Within r2SCAN, Sc7Si3 (P312) (remark: the magnetic order is undecided) is found to have a largest atomic moment of 0.29 μB, a magnetisation of 0.02 T and a size of the spin polarisation at Fermi level of 3 %.
Within r2SCAN, Rb₂Ni(SO₄)₂·6H₂O (P2₁/c) (remark: the magnetic order is undecided) is found to have a largest atomic moment of 1.70 μB, a magnetisation of 0.07 T and a lead of parallel spins over the best other order of 0.0 meV per magnetic atom.
Within r2SCAN, C1 La1 Mn2 Si1 (Cmcm) is found to have a largest atomic moment of 2.59 μB, a magnetisation of 0.00 T, a size of the spin polarisation at Fermi level of 0.00 % and a lead of parallel spins over the best other order of -110.7 meV per magnetic atom.
Within r2SCAN, B4 Cr5 (P4/m) is found to have a largest atomic moment of 1.21 μB, a magnetisation of 0.34 T and a size of the spin polarisation at Fermi level of 64 %.
Within r²SCAN+rVV10, Na2OsF7 (Fd-3m) is found to have a largest atomic moment of 1.40 μB, a magnetisation of 0.00 T and a lead of parallel spins over the best other order of -7 meV per magnetic atom.
Al1 La1 Mn1 O4 (I4mm) was studied in r²SCAN+U, where its largest atomic moment equals 4.17 μB, its magnetisation equals 0.00 T and its lead of parallel spins over the best other order equals -13 meV per magnetic atom.
Se1 Te2 V3 (Pmmn) was studied in r²SCAN+rVV10, where its largest atomic moment equals 1.57 μB, its magnetisation equals 0.00 T and its lead of parallel spins over the best other order equals -83 meV per magnetic atom.
Within r²SCAN+U, F5 Ir1 Ti1 (I4̄) (remark: the magnetic order is undecided) is found to have a largest atomic moment of 0.77 μB, a magnetisation of 0.11 T and a lead of parallel spins over the best other order of 0.0 meV per magnetic atom.
Ag1 Hg2 Pu5 (P2/m) was studied in r2SCAN (remark: the magnetic order is undecided), where its largest atomic moment equals 5.34 μB, its magnetisation equals 0.00 T, its size of the spin polarisation at Fermi level equals 0.00 % and its lead of parallel spins over the best other order equals -1 meV per magnetic atom.
Within r²SCAN+U, B1 Mn1 O5 Y1 (P1̄) is found to have a largest atomic moment of 2.55 μB, a magnetisation of 0.00 T and a lead of parallel spins over the best other order of -16 meV per magnetic atom.
Within r2SCAN, B3 Co3 Cr1 Mn2 (Pmma) is found to have a largest atomic moment of 2.82 μB, a magnetisation of 1.48 T, a size of the spin polarisation at Fermi level of 45 % and a lead of parallel spins over the best other order of 66 meV per magnetic atom.
Within r2SCAN, Fe2 Ge1 N4 Zn1 (P222₁) is found to have a largest atomic moment of 3.29 μB and a magnetisation of 0.00 T.